Computed values

1. non-crystalline InGaZnO₄, O atom (bonded to 1 In and 2 Zn; 3.40 Å from the defect) at an O vacancy (charge 0; the missing O was bonded to 2 In and 1 Zn; nearest metals Zn at 1.7 Å, In at 1.8 Å, In at 2.2 Å, Zn at 2.7 Å and Zn at 3.1 Å): DFT-r2SCAN (remark: such values missed their lab check; a learned potential made the glass) nuclear quadrupole coupling constant C_Q of ¹⁷O 4.57 MHz, electric field gradient asymmetry parameter 0.43